Computed values

At the r²SCAN on HSE06 geometries level, B on C's site next to P on C's site in 4H-SiC in P63mc (4H polytype, charge +1, spin 1/2, on the quasi-cubic site of C and the quasi-cubic site of C, about C1 symmetry, nucleus: Si with 2 C at 1.84 to 1.85 Å, 1 B at 1.93 Å and 1 P at 2.17 Å, 1.93 Å from the atom with the most spin) shows a Voronoi spin population of the atom of 0.040 electrons.
According to PBEsol on HSE06 geometries, Re replacing Hf in baddeleyite-type HfO2 (charge +2, spin 1/2, about C1 symmetry, nucleus: Hf with 7 O at 2.02 to 2.26 Å, 3.33 Å from the atom with the most spin) has a Voronoi spin population of the atom of 0.002 electrons.
According to PBEsol on HSE06 geometries, Os replacing Al in corundum (Al2O3) (charge +1, spin 1, about C1 symmetry, nucleus: Os with 6 O at 1.94 to 2.02 Å, part of the defect and with the most spin) (remark: not fully relaxed) has a Voronoi spin population of the atom of 1.367 electrons.
According to DD-PBE0 on HSE06 geometries, a complex of Al replacing Zr and Ti replacing Hf in ordered Hf0.5Zr0.5O2 in Pc, monoclinic (polar orthorhombic phase, Hf and Zr in alternate (001) planes, charge -2, spin 1/2, about C1 symmetry, nucleus: Zr with 7 O at 2.05 to 2.23 Å, 3.4 Å from the atom with the most spin) has a Voronoi spin population of the atom of 0.003 electrons.
According to PBEsol on HSE06 geometries, a complex of Hf replacing La and N replacing O in hexagonal La2O3 (charge +1, spin 1/2, on the O site with 6 La at a mean 2.73 Å, about C1 symmetry, nucleus: La with 6 O at 2.35 to 2.75 Å and 1 N at 2.82 Å, 2.82 Å from the atom with the most spin) (remark: this charge is never the stable one) has a Voronoi spin population of the atom of 0.013 electrons.
According to HSE06, a complex of Mg replacing Ga and an interstitial H atom in zinc-blende GaAs (charge -1, spin 1/2, about Cs symmetry, nucleus: Ga with 4 As at 2.41 to 2.47 Å, 4.86 Å from the atom with the most spin) (remark: this charge is never the stable one; not fully relaxed) has a Voronoi spin population of the atom of 0.027 electrons, a PAW-sphere s spin population of the atom of 0.012 electrons and a PAW-sphere p spin population of the atom of 0.012 electrons.
According to DD-PBE0 on HSE06 geometries, a complex of a substitutional Zn atom and an interstitial Cr atom in diamond cubic Si in Fd-3m, cubic (charge +1, spin 3/2, about C3v symmetry, nucleus: Si with 4 Si at 2.35 to 2.36 Å, 4.7 Å from the atom with the most spin, mean of 3 alike) (remark: may be spin-contaminated) has a Voronoi spin population of the atom of 0.003 electrons.